Simulation summary

crystal & space group & case & functional & remark & result \\
\hline
As2LaLi3 & P-3m1 & - & HSE12s & - & calculated smallest valence-to-conduction band gap at the same k-point 1.313 eV \\
F6NbV & Fm-3m & - & r²SCAN+rVV10 & not the ground state & density of states within about 0.4 eV of the Fermi energy 0.635 states/eV per atom; spin polarisation in the vicinity of the Fermi level -57.05 %; highest spin moment of any atom 2.290 Bohr magnetons \\
AsBiO5Pb & P-1 & - & HSE06 & - & density 7.047 g/cm³; mean nearest-neighbor separation 1.873 Å; lattice parameter along the a axis 6.132 Å; lattice constant b 7.176 Å; length of lattice vector c 7.154 Å; average distance d_avg from As to the 4 nearest atoms 1.688 Å \\
Fe3Mn3Ni & R3m & - & PBEsol & doubtful & density of states within about 0.4 eV of the Fermi energy 1.205 states/eV per atom; spin polarisation in the vicinity of the Fermi level 14.64 %; highest spin moment of any atom 2.297 Bohr magnetons \\
ordered In0.5Ga0.5S0.5Se0.5 & - & Mg dopant on a Ga site in a sheet, 1 in 9 & PBEsol & - & EA 5.46 eV \\
AsRhTi & - & slab model of the (110) surface, about 8 Å thick (on the ordered crystal's own axes) & HSE06 & - & ionisation energy 4.38 eV \\
Y3Sb2Se & P-3m1 & I substituting for Se, 1 in 4 & r²SCAN+SOC & - & density of states within about 0.4 eV of the Fermi energy 0.352 states/eV per atom \\
Co4Fe5Pd & P4/m & - & EAM (force field) & - & lowest optical phonon frequency at Γ (imaginary shown as negative) 102.1 1/cm \\
CdHg2SeTe2 & I-4m2 & Cl substituting for Te, 1 in 10 & r²SCAN & - & lattice parameter along the a axis 4.558 Å; length of lattice vector c 19.39 Å; average nearest-neighbor distance at the 4-coordinate dopant site 3.048 Å; atomic volume change ΔΩ/Ω_0 0.492 % \\
ordered HfS1.5Te0.5 & Pm & - & HLE17 & - & calculated smallest valence-to-conduction band gap at the same k-point 0.424 eV \\
ordered Mg0.25Cd0.25Zn0.5O & P-42m & neutral Cd on the Zn site, 32-atom cell, from the pure elements & r²SCAN+D3(BJ) & - & defect formation enthalpy ΔH_f 0.96 eV \\
LaP2Y & P4/mmm & - & OFR2 & - & density of states within about 0.4 eV of the Fermi energy 0.125 states/eV per atom \\
MgO4SiZn & P2/m & - & WC & doubtful: it includes the strain energy of another functional's geometry & heat of formation -2.33 eV atom⁻¹ \\
(100)-oriented AsAuO3 surface & C2/m & 9.7 Å film & r²SCAN & - & EA 5.71 eV \\
ordered Rb0.5Li0.5AgBr2 & I222 & neutral Ag on the Rb site, 32-atom cell, from the pure elements & HSE06 & doubtful: it includes the strain energy of another functional's geometry & defect formation enthalpy ΔH_f 3.49 eV \\
Na5LiO6 & R32 & - & HSE06 & - & direction-averaged hole mass m_h (harmonic mean) 2.873 m_e \\
ordered GaTe0.25Se0.25S0.5 & - & atomically thin sheet & HSE06 & doubtful & ionisation energy 6.03 eV \\
ordered SnSe0.25S0.25Te0.5 & Pm & - & RPA@r²SCAN & - & ΔE_mix vs. Pmc21 Sn2STe and Pmc21 Sn2SeTe -0.898 meV per atom \\
AgCsS3Te & P2_1/c & - & PBEsol & - & lowest optical phonon frequency at Γ (imaginary shown as negative) 27.41 1/cm \\
TiNbAl2 & P4/mmm & Ta substituting for Nb, 1 in 8 & AM05 & doubtful: it includes the strain energy of another functional's geometry & ΔE_sub 0.22 eV \\
(001)-oriented CuSeTe surface & P2_13 & 6.3 Å film & PBEsol & - & E_surf 0.23 J/m² \\
Cd2OTe & I-42d & (110) surface, 8.2 Å film & N12-SX & doubtful: this k-mesh is coarse for a metal & EA 4.07 eV \\
La2AsTe & P4/mmm & - & HSE06 & - & density of states within about 0.2 eV of the Fermi energy 0.323 states/eV per atom; average v_F 8.211 10⁵ m/s \\
(110)-oriented HgS3Sn2 surface & I4/mmm & 11.5 Å film & r²SCAN+SOC & - & EA 3.86 eV \\